Within r2SCAN, Au2Pd5Sc (Pbam) is found to have a volume of 16 Å³/atom.
CuMo2Ni6 (P42/mnm) was studied in r2SCAN, where its unscreened plasma energy of free electrons equals 2.05 eV, its least unscreened plasma energy over polarisations equals 1.84 eV, its lowest plasmon equals 14.39 eV, its sunlight absorbed by an opaque piece equals 36 %, its daylight through a 10 nm film equals 8 % and its width of hyperbolic range equals 0.00 eV.
Within r2SCAN+rVV10, Cl4F2GeRb2 (C2/m) is found to have a quadrupole coupling size (Ge) of 23.1 MHz, a highest NQR line (Ge) of 3.85 MHz, a field gradient Vzz (Cl) of 17.4 ×10²¹ V/m², a field gradient's asymmetry (Cl) of 0.04, a quadrupole coupling size (Cl) of 34.3 MHz and a highest NQR line (Cl) of 17.1 MHz.
ordered Cs1.5K0.5ZnCl4 (P-3m1) was studied in r2SCAN+rVV10, where its nearest neighbours (Zn–Cl) equals 2.20 Å, its nearest neighbours (K–Cl) equals 2.93 Å and its nearest neighbours (Cs–Cl) equals 3.29 Å.